DFT results

r²SCAN+U predicts that rhombohedral FeAlO2 (R-3m) has a density of 4.65 g/cm³, an energy above competing phases of 209 meV/atom and a states at Fermi level of 0.06 per eV per atom. HSE06 gives orthorhombic Mg2VNi3Sb3 (Imm2) a calculated least direct gap of 0.95 eV. r²SCAN+rVV10 gives MoSeBr3 (C2/m) a volume of 26.3 Å³/atom. r²SCAN0 predicts that BeH2B2O5 (P1) has a volume of 6.5 Å³/atom.